LaRhIn5 (space group P4/mmm, #123) was studied in r2SCAN meta-GGA, where its mean Bader charge (La) equals 1.24 e, its mean Bader charge (Rh) equals -0.99 e and its mean Bader charge (In) equals -0.05 e.

Within r2SCAN meta-GGA, CaPd4Cu2 (space group I4/mmm, #139) is found to have a mean Bader charge (Ca) of 1.38 e, a mean Bader charge (Pd) of -0.42 e and a mean Bader charge (Cu) of 0.14 e.

Within r2SCAN meta-GGA, Zr2CoRh (space group Pmc21, #26) is found to have a mean Bader charge (Zr) of 1.47 e, a mean Bader charge (Co) of -1.27 e and a mean Bader charge (Rh) of -1.67 e.

Within r2SCAN+U, garnet-type Na1.5Li1.5CrF6 is found to have a mean Bader charge (Na) of 0.91 e, a mean Bader charge (Li) of 0.91 e, a mean Bader charge (Cr) of 2.06 e and a mean Bader charge (F) of -0.80 e.

Within r2SCAN meta-GGA, CuZn2AlSe4 (space group I-42m, #121) is found to have a mean Bader charge (Cu) of 0.42 e, a mean Bader charge (Zn) of 0.83 e, a mean Bader charge (Al) of 2.22 e and a mean Bader charge (Se) of -1.07 e.

Within r2SCAN meta-GGA, LiSr4Tl3 (space group R-3m) is found to have a mean Bader charge (Li) of 0.82 e, a mean Bader charge (Sr) of 1.25 e and a mean Bader charge (Tl) of -1.94 e.

Within r2SCAN meta-GGA, ordered Ta0.5Nb0.5Mo2 (space group Cmmm, #65) is found to have a mean Bader charge (Ta) of 0.51 e, a mean Bader charge (Nb) of 0.67 e and a mean Bader charge (Mo) of -0.29 e.

SrLa4Sb5 (space group Immm, #71) was studied in r2SCAN+rVV10, where its mean Bader charge (Sr) equals 1.40 e, its mean Bader charge (La) equals 1.59 e and its mean Bader charge (Sb) equals -1.55 e.

Heusler LuAu2In was studied in r2SCAN meta-GGA, where its mean Bader charge (Lu) equals 1.75 e, its mean Bader charge (Au) equals -1.11 e and its mean Bader charge (In) equals 0.47 e.

Zn2Ga2Al3 (space group P-1) was studied in r2SCAN meta-GGA, where its mean Bader charge (Zn) equals -0.41 e, its mean Bader charge (Ga) equals -0.64 e and its mean Bader charge (Al) equals 0.70 e.

BaLaIn (space group P4/nmm, #129) was studied in r2SCAN meta-GGA, where its mean Bader charge (Ba) equals 1.08 e, its mean Bader charge (La) equals 0.94 e and its mean Bader charge (In) equals -2.03 e.

Within r2SCAN+U, Cs2CoU3O12 (space group R-3m) is found to have a mean Bader charge (Cs) of 0.91 e, a mean Bader charge (Co) of 1.77 e, a mean Bader charge (U) of 3.05 e and a mean Bader charge (O) of -1.06 e.

Mn(O2)F4 (space group P-1, #2) was studied in r2SCAN+rVV10, where its mean Bader charge (Mn) equals 2.17 e, its mean Bader charge (O) equals 0.12 e and its mean Bader charge (F) equals -0.60 e.

Within r2SCAN+rVV10, Li2PmTbTe4 (space group P2/m, #10) is found to have a mean Bader charge (Li) of 0.91 e, a mean Bader charge (Pm) of 1.75 e, a mean Bader charge (Tb) of 1.77 e and a mean Bader charge (Te) of -1.33 e.

Within r2SCAN+rVV10, La4AuTeSe2 (space group P2/m, #10) is found to have a mean Bader charge (La) of 1.55 e, a mean Bader charge (Au) of -1.80 e, a mean Bader charge (Te) of -1.44 e and a mean Bader charge (Se) of -1.48 e.

Pt5AuZn6 (space group Cmmm, #65) was studied in r2SCAN meta-GGA, where its mean Bader charge (Pt) equals -0.69 e, its mean Bader charge (Au) equals -0.50 e and its mean Bader charge (Zn) equals 0.65 e.

Zr2CoH5 (space group P4/ncc) was studied in r2SCAN meta-GGA, where its mean Bader charge (Zr) equals 1.68 e, its mean Bader charge (Co) equals -0.11 e and its mean Bader charge (H) equals -0.65 e.

Y6RuIr5 (space group Immm, #71) was studied in r2SCAN meta-GGA, where its mean Bader charge (Y) equals 1.67 e, its mean Bader charge (Ru) equals -1.28 e and its mean Bader charge (Ir) equals -1.74 e.

Within r2SCAN meta-GGA, Ca8PdAg2 (space group C2/m, #12) is found to have a mean Bader charge (Ca) of 1.12 e, a mean Bader charge (Pd) of -3.34 e and a mean Bader charge (Ag) of -2.83 e.

Within r2SCAN meta-GGA, BeSe (space group P42/mnm) is found to have a mean Bader charge (Be) of 1.64 e and a mean Bader charge (Se) of -1.64 e.

ScPdZnGa (space group F-43m, #216) was studied in r2SCAN meta-GGA, where its mean Bader charge (Sc) equals 1.52 e, its mean Bader charge (Pd) equals -1.16 e, its mean Bader charge (Zn) equals -0.27 e and its mean Bader charge (Ga) equals -0.09 e.

Within r2SCAN meta-GGA, Zr5ZnGe3 (space group P63/mcm) is found to have a mean Bader charge (Zr) of 1.19 e, a mean Bader charge (Zn) of -0.93 e and a mean Bader charge (Ge) of -1.68 e.

Within r2SCAN+rVV10, Cs11RbO3 (space group Pmn21, #31) is found to have a mean Bader charge (Cs) of 0.49 e, a mean Bader charge (Rb) of -0.83 e and a mean Bader charge (O) of -1.45 e.

Within r2SCAN meta-GGA, SrMg2In9 (space group P4/mmm, #123) is found to have a mean Bader charge (Sr) of 1.26 e, a mean Bader charge (Mg) of 1.46 e and a mean Bader charge (In) of -0.46 e.

Within r2SCAN meta-GGA, Mn4AuSiC2 (space group P-6m2, #187) is found to have a mean Bader charge (Mn) of 0.93 e, a mean Bader charge (Au) of -0.63 e, a mean Bader charge (Si) of -0.38 e and a mean Bader charge (C) of -1.35 e.

Within r2SCAN+U, 9R-CsNiF3 is found to have a mean Bader charge (Cs) of 0.93 e, a mean Bader charge (Ni) of 1.46 e and a mean Bader charge (F) of -0.80 e.

C26H26Cu2N8O8 (space group P-1) was studied in r2SCAN+rVV10, where its mean Bader charge (Cu) equals 1.16 e, its mean Bader charge (C) equals 0.59 e, its mean Bader charge (O) equals -1.24 e, its mean Bader charge (N) equals -1.32 e and its mean Bader charge (H) equals 0.10 e.

Rh2Ir (space group Immm, #71) was studied in r2SCAN meta-GGA, where its mean Bader charge (Rh) equals 0.06 e and its mean Bader charge (Ir) equals -0.12 e.

Within r2SCAN meta-GGA, Hf2Zn2Al (space group Cmmm) is found to have a mean Bader charge (Hf) of 1.04 e, a mean Bader charge (Zn) of -0.96 e and a mean Bader charge (Al) of -0.16 e.

Within r2SCAN meta-GGA, SrRh4Ge6 (space group I-42m) is found to have a mean Bader charge (Sr) of 1.38 e, a mean Bader charge (Rh) of -0.64 e and a mean Bader charge (Ge) of 0.20 e.

C17H11Cl2CuN3 (space group P-1, #2) was studied in r2SCAN+rVV10, where its mean Bader charge (Cu) equals 1.09 e, its mean Bader charge (C) equals 0.18 e, its mean Bader charge (N) equals -1.31 e, its mean Bader charge (H) equals 0.11 e and its mean Bader charge (Cl) equals -0.70 e.

Cs6HI3Cl2 (space group C2/m) was studied in r2SCAN+rVV10, where its mean Bader charge (Cs) equals 0.82 e, its mean Bader charge (H) equals -0.78 e, its mean Bader charge (I) equals -0.81 e and its mean Bader charge (Cl) equals -0.86 e.